Calculated properties

formula	symmetry	case	functional	remark	result
GaAs	F-43m	Fe on Ga's site at the As core of the Frank partial of vacancy type, Burgers vector 1/3⟨111⟩, line along ⟨110⟩, fault plane (111), lowest core structure found, one defect per 16.0 Å of line	HSE06 on r2SCAN geometries	the same calculation in r2SCAN missed its lab check in Si; includes the potential of a charged line, which depends on the cell	defect–dislocation interaction energy, attraction counted as positive, Fermi energy 0.26 eV above the valence band edge 0.81 eV; defect–dislocation interaction energy, attraction counted as positive, Fermi energy 1.22 eV above the valence band edge 0.62 eV
amorphous ternary oxide containing gallium and zinc in a mole ratio of 2 to 1	-	Zn atom (bonded to 5 O; to 6 O without the defect; 3.00 Å from the defect) at interstitial H (charge -1; as H on metal; nearest metals Ga at 1.7 Å, Zn at 1.8 Å, Ga at 2.2 Å, Zn at 3.0 Å and Ga at 3.1 Å)	DFT-r2SCAN	such values missed their lab check; a learned potential made the glass; usually not the lowest form at this charge	QCC C_Q for Zn-67 19.5 MHz; EFG asymmetry parameter η 0.56
MoSi2	I4/mmm	V_Mo-V_Si divacancy	DFT-r2SCAN	not checked against measurements; a lower path may exist; uses lower magnetic states in which it wasn't relaxed	ΔVm (c axis) 1.4 Å^3; ν* (Vineyard), ∥ c 1100 THz; modulus of the saddle-point imaginary phonon frequency for c-axis migration 4.5 THz
Pt deposition on an Pt(111) substrate by thermal ALD with sequential exposures to PtF6 and then HCHO	-	doses: 10 Pa for 2 s then 100 Pa for 10 s, with 5 s purges	a mean-field microkinetic model on r2SCAN+rVV10//rev-vdW-DF2 (worse than guessing on published processes)	this model missed its lab check; near this end, the cycles swing, perhaps falsely, and their mean is taken	low-temperature edge of the ALD window for temperatures scanned from 50 to 400 °C 125 °C